First-principles data

Cr2Mn3Al (P4/mmm, tetragonal) was studied in r²SCAN, where its near-Fermi-level density of states (DOS, window half-width ≈ 0.2 eV) equals 0.492 states/eV per atom.
Ba5Zn4Ga(110) (P4/mmm, tetragonal) (11.3 Å film) was studied in r²SCAN+SOC, where its calculated band gap equals 0.00 eV.
Within PBEsol, a (110)-oriented slab of ordered NbW0.5Mo0.5 (about 9 Å thick, with Cr for the outermost Mo) is found to have a near-Fermi-level density of states (DOS, window half-width ≈ 0.2 eV) of 1.009 states/eV per atom, a spin polarization near the Fermi level of -3.12 % and a largest local spin magnetic moment μ_spin of 0.716 μB.
A substitutional iridium impurity at the niobium site (Ir_Nb) in CrB-type niobium monoboride (1 in 14) was studied in r²SCAN, where its a-axis lattice constant equals 3.282 Å, its lattice constant b equals 8.778 Å, its unit-cell edge length c equals 3.141 Å, its average distance from the dopant site to its 7 nearest neighbors equals 2.432 Å and its atomic volume change ΔΩ/Ω0 equals -0.944 %.
A substitutional ruthenium impurity at the strontium site (Ru_Sr) (17-fold site) in β-strontium orthosilicate (1 in 8) was studied in PBEsol, where its calculated occupied-unoccupied gap equals 0.308 eV.
Within HSE06, a neutral Sn vacancy in Ca3Sn (P63/m) (24-atom cell) is found to have a near-Fermi-level density of states (DOS, window half-width ≈ 0.4 eV) of 0.514 states/eV per atom.
Sc2CuGa3 (P3m1, trigonal) was studied in r²SCAN, where its a-axis lattice constant equals 4.216 Å, its unit-cell edge length c equals 6.697 Å, its calculated density equals 5.841 g/cc, its mean NN distance equals 2.597 Å and its smallest interatomic separation equals 2.481 Å.
MgAg5Ga6 (C2/m, monoclinic) was studied in r²SCAN, where its V/N equals 17.2 Å³ per atom.
A substitutional mercury impurity at the indium site (Hg_In) (site 3 of 6) in a sheet of In6Ga2TeSe7 (1 in 12) was studied in r²SCAN+D3(BJ), where its IP equals 5.90 eV.
Ta3VN4(11-20) (P-6m2, hexagonal) (5.8 Å film) was studied in PBEsol+DMFT, where its largest long-lived d-shell local moment in the paramagnetic state equals 0.881 μB, its max. d-shell μ_inst equals 1.906 μB and its quasiparticle mass renormalization equals 1.365.
Within r²SCAN, In4HgSe3 (Pmn2_1, orthorhombic) is found to have a formation energy from the elements of -0.41 eV per atom.
Ag2GeTe3 (Cm) was studied in PET-OMat-S (machine-learned potential), where its V/N equals 32.3 Å³ per atom.